Simulation summary

Within r²SCAN+rVV10, the band of the bend of SiH bonded to Ge and two Si (2 modes per cell) at the reacting site before the step H* + H* → H2(g) (at the two atoms of one dimer (Si-H and Ge-H)) on otherwise bare Si(001)-2×1 (computational cell 2.4 nm² in area) (remark: not checked against measurements; this method's intensities are noisy on Si and Ge, and weak ones by twofold or more) is found to have an IR intensity per cell from the dynamic dipole normal to the surface of 0.0 km/mol.

Within rev-vdW-DF2, the band of the O-H stretch of OH bonded to Si (2 modes per cell) at the reacting site before the step O-H* + SiMe2(NMe2)2 → O-SiMe2(NMe2)* + HNMe2 on (101) surface of α-cristobalite SiO₂ with 4.9 Q³ silanols/nm² (computational cell 1.6 nm² in area) (remark: not checked against measurements) is found to have an IR intensity per cell from the dynamic dipole normal to the surface of 5.4 km/mol.